DFT results

We ran RPBE//rev-vdW-DF2 on the reaction MoI4* → MoI3* + I* on Si-terminated Mo3Si(110) precovered with 8.9 Si per nm² (1.35 nm² cell) and found that its activation barrier from the adsorbed reactant is 0.09 eV, its energy of the transition state relative to the gas-phase reactant is -0.71 eV and its energy of the transition state less that on the clean surface, both relative to the gas is 0.99 eV.

When the reaction Ru(C6H6)(chd)* → Ru(cyclo[CCHCHCHCHCH])(chd)* + H* on Ru(10-15) precovered with 1.2 chd per nm² (1.69 nm² cell, chd: 1,3-cyclohexadiene) is calculated with rev-vdW-DF2 (remark: this method missed its lab check on clean surfaces' barriers; an adsorbate's ring lies on the surface, and has nearly left its metal), the activation barrier from the adsorbed reactant is 0.67 eV.

When the reaction Ir(acac)3* → Ir(CH3C(O)CC(CH3)O)(acac)2* + H* on Ir(211) precovered with 5.5 O per nm² (1.82 nm² cell, acac: acetylacetonate) is calculated with optB88-vdW//rev-vdW-DF2 (remark: the same calculation in rev-vdW-DF2 missed its lab check on clean surfaces' barriers; the layer rearranges into a higher form than its reference, and a lower one may exist; the search may have missed a lower arrangement of the layer), the activation barrier from the adsorbed reactant is 1.27 eV and the energy of the transition state less that on the clean surface, both relative to the gas is 1.53 eV.

We ran optB88-vdW//rev-vdW-DF2 on the dissociation of adsorbed SiH<sub>3</sub>N(CH<sub>3</sub>)<sub>2</sub> into adsorbed SiH<sub>2</sub>N(CH<sub>3</sub>)<sub>2</sub> and H on the Br-covered, Si-terminated NbSi<sub>2</sub>(10-12) surface (6.5 Br nm⁻²) (supercell area of 1.53 nm²) (remark: the same calculation in rev-vdW-DF2 missed its lab check on clean surfaces' barriers; the surface itself rearranges; the layer rearranges into a higher form than its reference, and a lower one may exist; getting through the layer probably has a higher barrier) and found that its activation barrier from the adsorbed reactant is 0.70 eV and its energy of the transition state relative to the gas-phase reactant is 0.15 eV.

When the reaction Me-amd* → CH3NC(CH2)NCH3* + H* on Al/Cu-terminated θ-CuAl2(101) (Me-amd: N,N'-dimethylacetamidinate) is calculated with RPBE//rev-vdW-DF2, the activation barrier from the adsorbed reactant is 1.70 eV.

We ran RPBE//rev-vdW-DF2 on the reaction CH3CH2OH* → CH3CHOH* + H* on Mo(110) precovered with 1.1 PhMe per nm² (1.75 nm² cell) and found that its activation barrier from the adsorbed reactant is 0.84 eV and its reverse activation barrier from the separately adsorbed products is 1.05 eV.

When the reaction OH* → H* + O* on Si-terminated IrSi(011) (axes b < a < c) precovered with 15.3 Si per nm² (supercell area of 1.57 nm²) is calculated with r2SCAN+rVV10//rev-vdW-DF2 (remark: the same calculation in rev-vdW-DF2 missed its lab check on clean surfaces' barriers; the barrier may be too high, as the path starts above the reactants' lowest state; the surface itself rearranges; the layer is metastable), the activation barrier from the adsorbed reactant is 0.88 eV and the energy of the transition state less that on the clean surface, both relative to the gas is -0.87 eV.

We ran RPBE//rev-vdW-DF2 on RhCl3* → RhCl2* + Cl* on Rh(111) precovered with 11.9 H/nm² (slab cell with a surface area of 1.01 nm²) and found that its activation barrier from the adsorbed reactant is 0.25 eV and its energy of the transition state relative to the gas-phase reactant is -1.61 eV.